DFT results

| formula | system | theory | remark | thermochemical threshold at 0 K [eV] |
|---|---|---|---|---|
| process e⁻ + CF3CF2CHF2 → CHF2CF2 + CF3⁻ (dissociative attachment, gas phase) | parent molecule: 1,1,1,2,2,3,3-heptafluoropropane | ωB97M-V//ωB97X-D3(BJ) | not checked against measurements | 2.22 |
| gas-phase ion-pair formation e⁻ + CF3C≡CH → CF3CC⁺ (rearranged) + H⁻ + e⁻ | parent molecule: 3,3,3-trifluoropropyne | ωB97M-V//ωB97X-D3(BJ) | not checked against measurements | 14.89 |
| gas-phase dissociative ionization e⁻ + CuCp(CNMe) → CuCp⁺ + CNMe + 2 e⁻ | CNMe: methyl isocyanide | B2GP-PLYP-D3(BJ)//ωB97X-D3(BJ) | not checked against measurements | 9.97 |
| process e⁻ + In(NH2)3 → In(NH2)2 + NH2⁻ (dissociative attachment, gas phase) | - | ωB97M-V//ωB97X-D3(BJ) | not checked against measurements | 2.40 |
| gas-phase dissociative ionization e⁻ + WCp(CO)2(NO) → WCp(CO)(NO)⁺ + CO + 2 e⁻ | - | PBE0-D3(BJ)//ωB97X-D3(BJ) | not checked against measurements | 9.87 |
| electron-induced heterolytic cleavage of gas-phase Mn(OAc) into the Mn cation and the OAc anion | - | r2SCAN-D4//ωB97X-D3(BJ) | not checked against measurements | 8.01 |
| the gas-phase dissociative electron attachment e⁻ + RuI → Ru + I⁻ | - | ωB97M-V//ωB97X-D3(BJ) | not checked against measurements; an atom's spin-orbit lowering may be too small | -0.20 |
| H⁻ production by DEA to gas-phase C2H5I with CH2ICH2 as the neutral fragment | parent molecule: iodoethane | PBE0-D3(BJ)//ωB97X-D3(BJ) | not checked against measurements | 3.33 |
| the gas-phase dissociative electron attachment e⁻ + SiMe3(NH2) → SiMe2(NH2) + CH3⁻ | - | r2SCAN-D4//ωB97X-D3(BJ) | not checked against measurements | 3.69 |
| polar dissociation of an isolated CF3CH2OH molecule to CF2CH2OH⁺ and F⁻ by electron impact | parent molecule: 2,2,2-trifluoroethanol | ωB97M-V//ωB97X-D3(BJ) | not checked against measurements | 9.87 |
| gas-phase ion-pair formation e⁻ + NiCl2(NHMe2) → NiCl2⁻ + HNMe2⁺ + e⁻ | - | B2GP-PLYP-D3(BJ)//ωB97X-D3(BJ) | not checked against measurements | 6.25 |
| MoF2⁺ + F + 2e⁻ channel in electron ionization of gaseous MoF3 | - | B2GP-PLYP-D3(BJ)//ωB97X-D3(BJ) | not checked against measurements | 14.18 |